When allabogdanite (Fe2P) is calculated with DFT (r2SCAN), the ω_p is 1.55 eV, the rms electron group velocity at E_F is 2.11 ×10⁵ m/s, the bulk resistivity × electron mean free path is 51.0 ×10⁻¹⁶ Ω m², the lowest free-carrier plasma energy is 1.52 eV, the ω_p,max is 1.57 eV and the best-axis ρλ is 48.6 ×10⁻¹⁶ Ω m².
When YAgZn4 (space group P6/mmm) is calculated with DFT (r2SCAN), the ω_p is 5.87 eV, the rms electron group velocity at E_F is 7.43 ×10⁵ m/s, the bulk resistivity × electron mean free path is 11.1 ×10⁻¹⁶ Ω m², the lowest free-carrier plasma energy is 5.50 eV, the ω_p,max is 6.05 eV and the best-axis ρλ is 10.7 ×10⁻¹⁶ Ω m².